Computed values

formula, symmetry, case, method, result
Al5Fe, "I4/mcm, tetragonal", "neutral aluminum antisite on the iron site (Al_Fe), 24-atom simulation cell", PBEsol+SOC, density of states within about 0.4 eV of the Fermi level 0.423 states/eV per atom
FeB-type TiB, -, "gallium-for-boron substitution (Ga_B), 6.25% Ga substitution", LDA, density of states within about 0.4 eV of the Fermi level 0.557 states/eV per atom
Pt2MoSi3, "Pmc21, orthorhombic", "indium-for-silicon substitution (In_Si) (next to 1 Mo, 5 Pt and 2 Si), 1/12 substitution", PBEsol, density of states within about 0.4 eV of the Fermi level 0.212 states/eV per atom
AlZn2AgSc4, "R-3m, rhombohedral", "neutral zinc vacancy (V_Zn), 32-atom simulation cell", r2SCAN, density of states within about 0.4 eV of the Fermi level 0.744 states/eV per atom
NbHf2C3, "P-3m1, trigonal", "titanium-for-niobium substitution (Ti_Nb), 1/4 substitution", LDA, density of states within about 0.4 eV of the Fermi level 0.246 states/eV per atom
Al2PAs, P4/mmm, -, PBEsol, density of states within about 0.4 eV of the Fermi level 0.332 states/eV per atom; shear modulus (Hill average) 46.81 GPa; Young's modulus (Hill average) 121.2 GPa; elastic constant C11 158.1 GPa; elastic constant C12 86.25 GPa; elastic constant C13 51.38 GPa
SnAgBa, "P4/nmm, tetragonal", "neutral barium vacancy (V_Ba), 24-atom simulation cell", optB88-vdW, density of states within about 0.4 eV of the Fermi level 0.718 states/eV per atom
Pd6Sr2BSi, "R-3m, rhombohedral", "lanthanum-for-strontium substitution (La_Sr), 1/8 substitution", vdW-DF-C09, density of states within about 0.4 eV of the Fermi level 0.419 states/eV per atom